At the RPBE level, diffusion of the Al self-interstitial along the coincidence interface of RuAl(110) with Ti(0001) (matched at 10:18 surface cells, rotated by 5.3°, Ti strained by -2.2% and -4.2%) (remark: the same calculation in r2SCAN missed its lab check; an idealized interface; metastable, as the host can rebuild around the defect; the defect's lowest form includes an antisite, and might come apart) shows a segregation energy of the defect from the RuAl lattice interior (negative = trapped at the boundary) of -1.81 eV. According to ωB97X-D3(BJ), the gas-phase protolysis SnHCl + H2 → SnH2 + HCl has a ΔS of reaction at 1 bar and 298 K of 12.1 J/(mol K) and a zero-point energy correction to the reaction enthalpy of 1.1 kJ mol⁻¹. At the r²SCAN+rVV10 level, the reaction O-H* + CoCp(CO)2 → O-Co(CO)2* + CpH (first ligand exchange) on hydroxylated (-111) surface of monoclinic HfO2, bearing 2.3 terminal and 2.3 bridging OH groups per square nanometre (surface cell area 1.31 nm²) (remark: not checked against measurements) shows an energy of adsorption before reaction, with negative values for bound states of -1.06 eV, a reaction energy ΔE, separated reactants → separated products of 0.65 eV, an energy change from the separated reactants to the separated products, at the energetically preferred site found of 0.60 eV, a reaction energy to the adsorbed product state, referenced to the separated reactants, before desorption of -0.05 eV and a desorption energy of the volatile product of 0.70 eV. According to PBEsol on HSE06 geometries, a S dopant on a N site complexed with a B dopant on an Al site in w-aluminium nitride (charge 0, spin 1/2, about Cs symmetry, nucleus: Al with 4 N at 1.88 to 1.92 Å, 2.49 Å from the atom with the most spin, mean of 2 alike) (remark: this charge is never the stable one) has a ²⁷Al nuclear quadrupole coupling constant (NQCC) of -1.77 MHz and a Voronoi spin population of the atom of 0.060 electrons. According to PBEsol on HSE06 geometries, a missing N atom complexed with a Si dopant on a B site in cubic boron nitride (charge +1, spin 1/2, about Cs symmetry, nucleus: Si with 3 N at 1.76 to 1.81 Å, part of the defect, 2.27 Å from the atom with the most spin) (remark: the isotropic part lacks core polarization) has an isotropic part of the ²⁹Si hyperfine tensor of 23.1 MHz and an anisotropic ²⁹Si hyperfine constant b (A∥ = a + 2b) of -20.3 MHz. According to r²SCAN, Ca on Ga's site next to a vacancy of Ga in beta-Ga2O3 (C2/m) (on the Ga site with 4 O neighbours at a mean 1.84 Å and the Ga site with 6 O neighbours at a mean 2.00 Å, net spin 2 μB at charge 0 and 1 μB at charge -1) (remark: the same atoms are lower as another defect; the spin is unsure; this method missed its lab check) has a (-/0) defect level above the top of the valence band of 0.90 eV and a (-/0) defect level below the bottom of the conduction band of 2.12 eV. At the HSE06 level, a Cl dopant on a S site in 2H-tungsten(IV) sulfide (P63/mmc, hexagonal) (spin state with total moment 0 μB for defect charge +1 and 1 μB for defect charge 0) (remark: from an extrapolated curve; such values missed their lab check) shows a reorganisation energy λ for q = 0, starting at the q = +1 equilibrium geometry of 0.20 eV and an electron–phonon coupling strength (Huang–Rhys factor) in charge state 0, from the geometry of charge state +1 of 12. At the r²SCAN level, an In atom (bonded to 6 O at 2.12 to 2.29 Å) in amorphous In-Ga-Zn-O (In:Ga:Zn = 3:1:1) (defect-free quenched configuration #5) (remark: such values missed their lab check, which had only other elements; a learned potential made the glass) shows a ¹¹⁵In quadrupole coupling C_Q (eQV_zz/h) of -133 MHz and an asymmetry parameter η of the electric field gradient tensor of 0.32.